compound, space group, system, theory, remark, result
Ti, P63/mmc, Ag on Ti's site at the I2 stacking fault on (0001), r2SCAN, this method probably overstates the magnetism, magnetic moment of the silver atom on the lattice site closest to the fault 0.01 μB
ZnInGaO4, R3m, "Co on Ga's site, ordered model, neutral, 2 unpaired electrons, 1e20 defects/cm³, averaged over directions", r2SCAN + T-matrix and Boltzmann transport, "this method missed its lab check; leaves out scattering by the defect's spin or reorientation; the real, disordered material conducts heat much less well", 300 K lattice thermal conductivity with phonon MFPs boundary-limited to 20 nm 5.64 W/mK; 300 K lattice thermal conductivity with phonon MFPs boundary-limited to 100 nm 10.2 W/mK; 300 K lattice thermal conductivity with phonon MFPs boundary-limited to 1000 nm 17.3 W/mK